Simulation summary

| compound | symmetry | case | method | result |
|---|---|---|---|---|
| monoclinic BaBOF3 | P2_1/c | - | HISS | calculated widest gap near the Fermi level 9.903 eV; calculated gap between filled and empty levels 9.903 eV |
| cubic MgAuIn | F-43m | (110) surface, 9.1 Å film | hybrid DFT (HSE06) | work function 4.09 eV |